First-principles data

| Crystal | System | Method | Remark | C_Q (e²qQ/h) of ¹¹⁵In [MHz] | Quadrupolar asymmetry parameter ηQ |
|---|---|---|---|---|---|
| amorphous In-Ga-Zn-O (In:Ga:Zn = 2:1:1) | In atom (bonded to 5 O and 1 H; to 6 O without the defect; 2.09 Å from the defect) at an O vacancy holding two H (charge 0; as two H on metals; the missing O was bonded to 4 In; nearest metals In at 1.9 Å, In at 2.4 Å, In at 2.6 Å, In at 3.5 Å and In at 3.6 Å) | r2SCAN meta-GGA | such values missed their lab check, which had only other elements; a learned potential made the glass; includes a lasting rearrangement of the glass | -293 | 0.77 |